formula & symmetry & case & functional & result & lab value \\
\hline
Heusler SnTiCo2 & Fm-3m, no. 225 & - & DFT (r2SCAN) & shear modulus 92 GPa; Young's modulus 234 GPa & - \\
(110) Mo2MgSi2 surface & P4/mbm, no. 127 & - & DFT (r2SCAN) & surface energy 2.24 J/m² & - \\
WAlBiO6 & P3, no. 143 & - & DFT (r2SCAN) & density 7.60 g/cm³; energy above competing phases 31 meV/atom; cohesive energy 5.76 eV/atom & - \\
(301) ZnCu17P9 surface & I-4m2, no. 119 & - & DFT (r2SCAN) & surface energy 0.76 J/m² & - \\
VGdSb17As5S36 & P1, no. 1 & - & r2SCAN+rVV10 & density 4.41 g/cm³; energy above competing phases 30 meV/atom; cohesive energy 3.43 eV/atom & - \\
keatite (SiO2) & P43212 & (101) surface & DFT (r2SCAN) & surface energy 1.67 J/m² & SiO2 (phase not stated): mean surface energy = 0.3 J/m² \\
Pt3AuSi & P4/nmm & (113) surface & DFT (r2SCAN) & surface energy 1.50 J/m² & - \\
(001) Al3RbSb2Te2 surface & I-4m2, no. 119 & - & band alignment in G0W0 (on r2SCAN's bands) & ionisation energy by G0W0 2.86 eV; electron affinity by G0W0 at the most stable face 0.53 eV & - \\